Computed values

## Nb7Cu intermetallic (I4/mmm)
r²SCAN results
near-Fermi-level density of states (DOS, window half-width ≈ 0.2 eV): 1.007 states/eV per atom

## C18H10Cl2 (P-1)
HSE06+D3 results
maximum distance from Cl to its first-shell neighbors: 1.718 Å